Calculated properties

At the r2SCAN+rVV10 level, cubic Rb₂TiTeO₆ (space group Fm3̄m, #225) shows a G of 121 GPa and a Young's modulus E of 294 GPa.
At the r2SCAN+rVV10 level, orthorhombic WRu₂ (space group Cmcm, #63) shows a G of 151 GPa and a Young's modulus E of 394 GPa.
According to r²SCAN, telluropalladinite (Pd₉Te₄) has a G of 29 GPa and a Young's modulus E of 80 GPa.
At the r²SCAN level, Ti2MnFe3 (space group P63/mmc) shows a G of 84 GPa and a Young's modulus E of 205 GPa.
According to r²SCAN, rhombohedral HgZnSeS (space group R3m, #160) has a G of 21 GPa and a Young's modulus E of 56 GPa.
At the r2SCAN+rVV10 level, LiV3O8 (space group P21/m) shows a G of 44 GPa and a Young's modulus E of 109 GPa.
According to r2SCAN+rVV10, monoclinic gadolinium disulfide (GdS₂) (space group P2₁/c, #14) has a G of 49 GPa and a Young's modulus E of 124 GPa.
At the r²SCAN level, monoclinic MnGa₄O₈ (space group C2/m, #12) shows a G of 80 GPa and a Young's modulus E of 207 GPa.
According to r²SCAN, tetragonal YPd₅Hg₂ (space group I4/mmm, #139) has a G of 40 GPa and a Young's modulus E of 110 GPa.
According to r²SCAN, tetragonal erbium orthovanadate (ErVO₄) (space group I4₁/amd, #141) has a G of 57 GPa and a Young's modulus E of 153 GPa.
At the r²SCAN level, trigonal TlPt₂S₃ (space group P3̄m1, #164) shows a G of 21 GPa and a Young's modulus E of 52 GPa.
At the r²SCAN level, CdWN2 (space group P63/mmc) shows a G of 66 GPa and a Young's modulus E of 178 GPa.
According to r2SCAN+U, langbeinite-type Tl₂Mn₂(SO₄)₃ has a G of 27 GPa and a Young's modulus E of 70 GPa.
At the r²SCAN level, orthorhombic NaGdTiO₄ (space group Pbcm, #57) shows a G of 53 GPa and a Young's modulus E of 139 GPa.
At the r²SCAN level, stannite Cu2CdSnS4 (space group I-42m) shows a G of 26 GPa and a Young's modulus E of 69 GPa.
At the r²SCAN level, TbScO3 (space group Pnma) shows a G of 90 GPa and a Young's modulus E of 232 GPa.